compound; space group; system; theory; remark; surface energy [J/m²]
Th2O2S; P-3m1, no. 164; (10-14) slab; r2SCAN; -; 0.91
Be8BCl3F16; Pmm2, no. 25; (1 0 1) slab; r2SCAN; -; 0.40
orthorhombic dichromium boride; -; (1 1 2) slab; r2SCAN; -; 3.26
Y2BeSi; Amm2, no. 38; (0 0 1) slab; r2SCAN; -; 0.89
palladium monoselenide; P4_2/m, no. 84; (1 2 1) slab; r2SCAN; -; 0.73
K4H(OH)3; R3m, no. 160; (21-31) slab; r2SCAN; -; 0.17
Y2ThSiON4; I4/mcm, no. 140; (1 1 2) slab; r2SCAN; -; 1.68
BiIn2O3F3; P2_1/c, no. 14; (1 3 1) slab; r²SCAN+rVV10; -; 0.74
Bi2Mg3O6(OH)4; Cm, no. 8; (1 1 -1) slab; r²SCAN+rVV10; may be polar; 1.06
ordered Zr0.5Ti0.5Co2; F-43m, no. 216; (3 3 1) slab; r2SCAN; -; 2.47
TiPd3; P6_3/mmc, no. 194; (0001) slab; r2SCAN; -; 1.62
silver monoiodide; I4/mmm, no. 139; (0 0 1) slab; r²SCAN+rVV10; -; 0.13